{"formula": "RuPt5(110) surface", "sg": "P4/mmm, #123", "case": "5.8 Å thick film", "xc": "DFT (r2SCAN)", "mean distance to the closest neighbouring atom [angstrom]": 2.685, "height difference between the highest and lowest nuclei in the film [angstrom]": 3.831, "min. internuclear distance [angstrom]": 2.622}
{"formula": "Fe4Co3Pd(110) surface", "sg": "I41/amd, #141", "case": "10.2 Å thick film", "xc": "DFT (PBEsol)", "mean distance to the closest neighbouring atom [angstrom]": 2.398, "height difference between the highest and lowest nuclei in the film [angstrom]": 8.365, "min. internuclear distance [angstrom]": 2.319}
{"formula": "Cu2HfS3", "sg": "P21/m", "case": "(100) surface, 18.1 Å film", "xc": "hybrid DFT (HSE06)", "mean distance to the closest neighbouring atom [angstrom]": 2.308, "height difference between the highest and lowest nuclei in the film [angstrom]": 16.24, "min. internuclear distance [angstrom]": 2.226}
{"formula": "Mg8Au3Bi2(010) surface", "sg": "Cmmm, #65", "case": "14.6 Å thick film", "xc": "DFT (r2SCAN)", "mean distance to the closest neighbouring atom [angstrom]": 2.772, "height difference between the highest and lowest nuclei in the film [angstrom]": 14.23, "min. internuclear distance [angstrom]": 2.664}
{"formula": "PtAuGa2", "case": "(110)-oriented slab, thickness ≈ 9 Å, indices referred to the ordered cell, Al substituted for the outermost Ga", "xc": "DFT (PBEsol)", "mean distance to the closest neighbouring atom [angstrom]": 2.482, "thickness d from the bottommost to the topmost atom [angstrom]": 7.560, "nearest-neighbor distance between a substituted site and the rest of the film [angstrom]": 2.431}
{"formula": "Rb2MnHgCl6(100) surface", "sg": "Fm-3m, #225", "case": "14.4 Å thick film", "xc": "DFT (r2SCAN)", "remark": "not the ground state", "mean distance to the closest neighbouring atom [angstrom]": 2.659, "height difference between the highest and lowest nuclei in the film [angstrom]": 14.13, "min. internuclear distance [angstrom]": 2.308}
{"formula": "MgMnF4(110) surface", "sg": "C2/c, #15", "case": "9.2 Å thick film", "xc": "hybrid DFT (HSE06)", "mean distance to the closest neighbouring atom [angstrom]": 1.996, "height difference between the highest and lowest nuclei in the film [angstrom]": 8.329, "min. internuclear distance [angstrom]": 1.966}
{"formula": "AgCu2Zn3(110) surface", "sg": "P4/mmm, #123", "case": "6.0 Å thick film", "xc": "DFT (r2SCAN)", "mean distance to the closest neighbouring atom [angstrom]": 2.542, "height difference between the highest and lowest nuclei in the film [angstrom]": 4.280, "min. internuclear distance [angstrom]": 2.442}
{"formula": "NbMo3S4Se4", "sg": "Cm", "case": "sheet, 2 layers", "xc": "r2SCAN+D3(BJ)", "mean distance to the closest neighbouring atom [angstrom]": 2.456, "thickness d from the bottommost to the topmost atom [angstrom]": 9.559, "mean interlayer distance [angstrom]": 6.237}
{"formula": "IrCoAl2", "sg": "P4/mmm", "case": "(110) surface, 8.3 Å film", "xc": "DFT (r2SCAN)", "mean distance to the closest neighbouring atom [angstrom]": 2.482, "height difference between the highest and lowest nuclei in the film [angstrom]": 6.521, "min. internuclear distance [angstrom]": 2.412}
{"formula": "Ru4Pt(10-10) surface", "sg": "P63/mmc, #194", "case": "7.0 Å thick film", "xc": "DFT (r2SCAN)", "mean distance to the closest neighbouring atom [angstrom]": 2.596, "height difference between the highest and lowest nuclei in the film [angstrom]": 5.305, "min. internuclear distance [angstrom]": 2.563}
{"formula": "γ-InSe", "case": "two-dimensional (2D) nanosheet, 2L", "xc": "r2SCAN+D3(BJ)", "mean distance to the closest neighbouring atom [angstrom]": 2.645, "thickness d from the bottommost to the topmost atom [angstrom]": 13.79, "mean interlayer distance [angstrom]": 8.465}
{"formula": "EuGa4", "sg": "I4/mmm", "case": "(100) surface, 4.3 Å film", "xc": "DFT (PBEsol)", "mean distance to the closest neighbouring atom [angstrom]": 2.719, "height difference between the highest and lowest nuclei in the film [angstrom]": 2.585, "min. internuclear distance [angstrom]": 2.599}
{"formula": "Mg5Rh4Pd(110) surface", "sg": "P4/mmm, #123", "case": "8.8 Å thick film", "xc": "DFT (r2SCAN)", "mean distance to the closest neighbouring atom [angstrom]": 2.646, "height difference between the highest and lowest nuclei in the film [angstrom]": 6.780, "min. internuclear distance [angstrom]": 2.606}
{"formula": "TiPd(110) surface", "sg": "P4/mmm, #123", "case": "15.8 Å thick film", "xc": "DFT (r2SCAN)", "mean distance to the closest neighbouring atom [angstrom]": 2.749, "height difference between the highest and lowest nuclei in the film [angstrom]": 14.04, "min. internuclear distance [angstrom]": 2.695}
{"formula": "CdZn4S3Se2", "sg": "I-4m2", "case": "(100) surface, 3.9 Å film", "xc": "DFT (r2SCAN)", "mean distance to the closest neighbouring atom [angstrom]": 2.307, "height difference between the highest and lowest nuclei in the film [angstrom]": 3.125, "min. internuclear distance [angstrom]": 2.240}